Computed values

[r²SCAN] K interstitial in a-Ir45Ta55, relaxed from the largest voids, site-averaged (remark: a learned potential made the glass): electrons lost by K at the lowest-barrier hop's transition state (Bader analysis) = 0.54 e, Bader volume of K at the saddle point of the lowest-barrier hop = 13.9 Å³, local magnetic moment of K at the transition state of the lowest-barrier jump = 0 Bohr magnetons, closest-atom distance from K at the transition state of the lowest-barrier diffusion hop = 2.65 Å
[r²SCAN] cubic RhAl (Pm-3m), K on the Al site: QTAIM atomic charge q(K) = 0.51 e, K magnetic moment = 0 Bohr magnetons, relaxation volume = 11.4 Å³, minimum K-Rh distance = 2.72 Å, minimum K-Al distance = 3.01 Å
[r²SCAN] tetragonal Ru2Al3 (I4/mmm), K diffusing by the vacancy mechanism, substitutional on the Ru site, paired with V_Ru: Bader charge on K at the saddle point = 0.46 e, magnetic moment of K at the transition state = 0 Bohr magnetons, relaxation volume ΔV_rel at the transition state = 20.6 Å³, minimum K-Al distance at the transition state = 2.63 Å, minimum K-Ru distance at the transition state = 2.76 Å